{"formula": "am-Ga₂O₃", "case": "Ga atom (bonded to 5 O; to 4 O without the defect; 3.36 Å from the defect) at an O vacancy (charge +2; the missing O was bonded to 3 Ga; nearest metals Ga at 2.0 Å, Ga at 2.1 Å, Ga at 2.7 Å, Ga at 3.0 Å and Ga at 3.0 Å)", "xc": "DFT-r2SCAN", "remark": "such values missed their lab check; a learned potential made the glass", "quadrupole coupling C_Q of ⁷¹Ga [MHz]": 9.5, "field-gradient asymmetry η": 0.68}
{"formula": "amorphous InGaZnO4 of low density (5.53 g/cm³)", "case": "Ga atom (bonded to 4 O; 2.85 Å from the defect) at an O vacancy holding two H (charge +2; as one H on metal and a hydroxyl; the missing O was bonded to 2 In and 2 Zn; nearest metals In at 1.9 Å, In at 2.1 Å, Zn at 2.4 Å, Zn at 3.1 Å and Ga at 3.6 Å)", "xc": "DFT-r2SCAN", "remark": "such values missed their lab check; a learned potential made the glass", "quadrupole coupling C_Q of ⁷¹Ga [MHz]": -15.7, "field-gradient asymmetry η": 0.57}
{"formula": "amorphous indium gallium zinc oxide with an atomic ratio of In:Ga:Zn = 2:2:1", "case": "Ga atom (bonded to 5 O; to 4 O without the defect; 2.37 Å from the defect) at interstitial H (charge +1; as a hydroxyl; nearest metals Ga at 2.4 Å, In at 2.6 Å, In at 2.7 Å, In at 3.0 Å and Ga at 3.3 Å)", "xc": "DFT-r2SCAN", "remark": "such values missed their lab check; a learned potential made the glass; includes a lasting rearrangement of the glass", "quadrupole coupling C_Q of ⁷¹Ga [MHz]": -15.6, "field-gradient asymmetry η": 0.44}
{"formula": "amorphous indium gallium zinc oxide with an atomic ratio of In:Ga:Zn = 1:3:6", "case": "Ga atom (bonded to 4 O at 1.78 to 1.88 Å), sample 2, generated by quenching, no defect introduced", "xc": "r2SCAN with semicore states", "remark": "such values missed their lab check; a learned potential made the glass", "quadrupole coupling C_Q of ⁷¹Ga [MHz]": -21.0}